r2SCAN run on hexagonal Gd2RuAl3 [P63/mmc] finished: enthalpy of formation = -0.63 eV per atom
r²SCAN+rVV10 run on trigonal BiNi2Te3 [P-3m1] finished: enthalpy of formation = -0.21 eV per atom
r2SCAN run on monoclinic YPd3Zn9 [C2/m] finished: enthalpy of formation = -0.41 eV per atom
r2SCAN run on Sc5Ni2RhIn2 [P4/mbm] finished: enthalpy of formation = -0.57 eV per atom